HfTiO4 (space group I41md, No. 109) by SevenNet-l3i5 (machine-learned potential) => VRH shear modulus G 95.08 GPa, Young's modulus E in the Hill approximation 247.9 GPa, mixing energy relative to TiO2 and HfO2 in the P42/mnm structure 17.89 meV/atom, Poisson's ratio νH in the Hill approximation 0.304, polycrystalline P-wave velocity 7.007 km s⁻¹, polycrystalline transverse sound velocity 3.721 km s⁻¹
(10-10) Ba2Ag3In6 surface (space group P-62m, No. 189), 14.9 Å thin film by DFT (r2SCAN) => average nearest-neighbor distance 2.921 Å, vertical distance between the film's topmost and bottommost nuclei 12.32 Å, smallest interatomic separation 2.666 Å
Cs2OsO4 (space group I-42m) by hybrid DFT (HSE06) => C44 2.23 GPa, Poisson's ratio νH in the Hill approximation 0.394, polycrystalline P-wave velocity 2.121 km s⁻¹, polycrystalline transverse sound velocity 0.887 km s⁻¹, θD from elastic constants 96.53 K
Sr2SnO4 (space group Cmce), W substituting for Sr, 1 in 8 by rVV10 (remark: doubtful: it includes the strain energy of another functional's geometry) => substitution energy E_sub 5.56 eV
HfAgZn (space group P4/nmm, No. 129), neutral Ag on the Hf site, supercell size: 24 atoms by DFT (r2SCAN) => density of states N(E) averaged over approximately EF ± 0.4 eV 0.502 states/eV per atom
BaTeSe (space group Imm2, No. 44), neutral Se vacancy (next to 2 Te), 36 atoms per supercell, pure elements as reference by PET-OMAD-S (machine-learned potential) => energy of formation 0.94 eV
(100) PtPd3Ag2 surface (space group P21/m, No. 11), 7.9 Å thin film by r2SCAN+SOC => density of states N(E) averaged over approximately EF ± 0.2 eV 0.991 states/eV per atom
(101) Ti5Te4 surface (space group I4/m, No. 87), 3.4 Å thin film by hybrid DFT (HSE06) => computed direct gap Eg,dir 0.696 eV
(11-20) Hf3TiAs4 surface (space group P3m1, No. 156), 9.3 Å thin film by DFT (r2SCAN) => surface energy per unit area 1.54 J/m²
HfTi2Pt4Sb4 (space group I-42m, No. 121), Zr atom occupying a Ti lattice site, substituted fraction x = 1/8 by DFT (r2SCAN) => lattice parameter a 6.281 Å, cell length c 12.30 Å, doped-site bond distance d_avg, averaged over the 4 nearest neighbours 2.712 Å, atomic volume change ΔΩ/Ω0 0.711 %
Pt2SSe2Te (space group P21, No. 4) by rVV10 => effective mass of electrons 0.57 m_0
WMo9 (space group P4/mmm) by PET-OMAD-S (machine-learned potential) => volume 15.4 A^3/atom
(010) Sc7Co2Se2 surface (space group Imm2, No. 44), 20.7 Å thin film by MACE-MPA-0 (machine-learned potential) => surface energy per unit area 1.57 J/m²
Ba2TiTaO6 (space group Fm-3m) by DFT-PBEsol (remark: doubtful) => density of states N(E) averaged over approximately EF ± 0.4 eV 0.209 states/eV per atom
Ca2Ir4ZnGe3 (space group P-4m2, No. 115) by DFT (LDA) => density of states N(E) averaged over approximately EF ± 0.4 eV 0.374 states/eV per atom
(110) MoRh4Pt4 surface (space group I4/mmm, No. 139), 11.5 Å thin film by hybrid DFT (HSE06) (remark: doubtful: it includes the strain energy of another functional's geometry) => surface energy per unit area 2.22 J/m²
WVO4 (space group P-421m, No. 113) by DFT-PBEsol => volume 10.3 A^3/atom
ZrCo6Ge6 (space group Immm, No. 71), Si atom occupying a Ge lattice site (site 3 of 3), substituted fraction x = 1/12 by DFT (r2SCAN) => density of states N(E) averaged over approximately EF ± 0.4 eV 0.590 states/eV per atom
Hf2IrPd (space group C2/m), (001) surface, 19.9 Å film by hybrid DFT (HSE06) (remark: doubtful: it includes the strain energy of another functional's geometry) => surface energy per unit area 1.89 J/m²
HfS2Cl2 (space group C2/m, No. 12), freestanding sheet, 2-layer stack by r2SCAN+D3(BJ) => E_vac − E_CBM 4.21 eV
(110) FeCo5Ga4 surface (space group P4/mmm, No. 123), 8.0 Å thin film by DFT-PBEsol => average nearest-neighbor distance 2.403 Å, vertical distance between the film's topmost and bottommost nuclei 6.443 Å, smallest interatomic separation 2.336 Å
SrS3, (100)-oriented film, t ≈ 13 Å, outermost S atoms replaced with Te by DFT-PBEsol => VBM depth below vacuum 5.22 eV
Li4MoO5 (space group P-1), H substituting for O (site 2 of 5), 1 in 20 by r2SCAN+D3(BJ)-ATM (remark: doubtful: differences from other cells or methods may come from unequal k-meshes, smearings or other settings) => maximum spin magnetic moment on a single atom 0.534 Bohr magnetons
AgAu3Hg4Se3S (space group P1, No. 1) by DFT (r2SCAN) (remark: doubtful: it relaxed to a cell whose proportions differ from the given one's by over 8%) => harmonic mean of the directional hole effective masses 0.392 m_0, mixing energy relative to AgAu3Hg4S4 and AgAu3Hg4Se4 in the P-1 structure 2.335 meV/atom